Computed values

PW91 run on rutile SnO2 (P42/mnm), (100) surface, 11.9 Å film (remark: doubtful: it includes the strain energy of another functional's geometry) finished: surface energy per unit area = 1.09 J m-2